Task: estimate the r2SCAN ΔSCF on r2SCAN+rVV10 geometries result for a B atom (bonded to 3 H, and to N and 2 Ti of the surface) of intact adsorbed BH3 on bare, unpassivated (100) TiN (θ = 0.86 nm⁻²) (remark: its lab check passed, but had no case like this).
Answer: binding energy of the B 1s photoemission line (zero at the Fermi level, calibrated using one measured line) 190.03 eV

Q: What does HSE06 ΔSCF give for an added B atom (bonded to 1 O at 1.33 Å and 2 Si at 2.04 to 2.05 Å; 1.1 Å into the Si from the interface) at a Si dangling bond (backed by two Si and one O) with B in place of the Si (charge 0; 1.1 Å into the Si from the interface) in a stack of HfO₂ film on the Si(001) substrate (remark: atoms' shifts narrowly missed their lab check; one small model of the interface)?
A: The B 1s BE (vs. Si VBM, calibrated to one measured peak) is 189.45 eV.

Task: estimate the PBEsol ΔSCF on r2SCAN+rVV10 geometries result for a B atom (in B2H3; bonded to 2 H and B, and to 2 Pt of the surface; one of 2 alike) of reacted B2H6 (split into B2H3 (on Pt) and 3 × H (on Pt)) on pristine Pt(111) (θ = 0.94 nm⁻²) (remark: its lab check passed, but had no case like this; other products may be lower).
Answer: binding energy of the B 1s photoemission line (zero at the Fermi level, calibrated using one measured line) 189.07 eV

Task: estimate the RPBE ΔSCF on r2SCAN+rVV10 geometries result for a B atom (in B2H5; bonded to 4 H and B) of the adsorbed product of the step B2H6 → H* + B2H5* (B2H6 dissociates at its B-H bond) on pristine Cu(111) (θ = 1.14 nm⁻²) (remark: its lab check passed, but had no case like this; the product may have lower forms).
Answer: binding energy of the B 1s photoemission line (zero at the Fermi level, calibrated using one measured line) 189.16 eV

Q: What does r2SCAN ΔSCF on r2SCAN+rVV10 geometries give for a B atom (bonded to 3 F, and to O of the surface) of intact adsorbed BF3 on ZrO₂(1̄11) (monoclinic, hydroxylated, bridging OH at 4.5 nm⁻²) (θ = 0.75 nm⁻²) (remark: its lab check passed, but had no case like this; a bond of the surface opens)?
A: The B 1s binding energy (referenced to the vacuum level of the adsorbate-free surface, calibrated to one measured line) is 199.07 eV.

Q: What does PBEsol ΔSCF on r2SCAN+rVV10 geometries give for a B atom (in BClHO; bonded to O and Cl, and to O of the surface) of the adsorbed product of the step O-BCl2* + H2O → O-BCl(OH)* + HCl (earlier: BCl3 binds at O-H and loses Cl as HCl) on amorphous InGaZnO4 with 6.9 OH per nm² (coverage 0.86 per nm²) (remark: its lab check passed, but had no case like this; one small patch, and a learned potential made the glass; the surface is metastable, as it has a lower form; the product may have lower forms)?
A: The B 1s binding energy (referenced to the vacuum level of the adsorbate-free surface, calibrated to one measured line) is 196.76 eV.